Simulation summary

When the CrFeTe2(11-20) surface in P-3m1 (4.0 Å thick) is calculated with DFT (PBEsol), the vacuum work function is 4.34 eV. When Li on the Mg site (site 3 of 5) in ordered Mg0.875Zn0.125O in P2/m (14.3% Li substitution) is calculated with optB88-vdW, the net μ_spin per cell is 0.999 μ_B and the max. atomic spin moment m_s is 0.215 μ_B. When Al substituting for Si in 3C-SiC in F-43m (1 in 16) is calculated with PBE+D3(BJ) (remark: doubtful: it includes the strain energy of another functional's geometry), the substitution energy E_sub is 1.84 eV. When Cs on the K site (20-fold site) in K3NaS2O8 in P-3m1 (sublattice concentration 1/9) is calculated with PET-OMat-S+D3(BJ) (machine-learned potential), the substitution energy E_sub is 0.54 eV.